DFT results

initially bare AlN(10-10), after replacing 4.3 N per nm² by 3 Br each (0.93 nm² cell) was studied in HSE06//r2SCAN+rVV10 (remark: a rebuilt layer, which a real surface needn't reach), where its highest occupied level of the slab's upper half (relative to vacuum) equals -8.19 eV and its lowest unoccupied level of the slab's upper half (relative to vacuum) equals -3.73 eV. hydroxylated MgO(111) (13.1 bridging OH/nm²) after OH → Cl exchange at 6.6 sites per nm² (surface area of 0.92 nm² per cell) was studied in r2SCAN+rVV10, where its highest occupied level of the slab's upper half (relative to vacuum) equals -6.70 eV.